Simulation summary

| formula | case | functional | result |
|---|---|---|---|
| aqueous [CeCl(OH)(H2O)6]⁺ ion | dodecahedral, doublet | B3LYP-D4/C-PCM with no outer waters | cerium–chlorine bond length 2.988 Å; d(Ce–OH) 2.228 Å; distance from Ce to the nearest coordinated water oxygen 2.597 Å; greatest cerium–oxygen bond length to an aqua ligand 2.717 Å |
| [CeCl2(H2O)6]²⁺(aq) | square antiprismatic, singlet | B3LYP-D4/C-PCM with no outer waters | cerium–chlorine bond length 2.606 Å; distance from Ce to the nearest coordinated water oxygen 2.462 Å; greatest cerium–oxygen bond length to an aqua ligand 2.496 Å |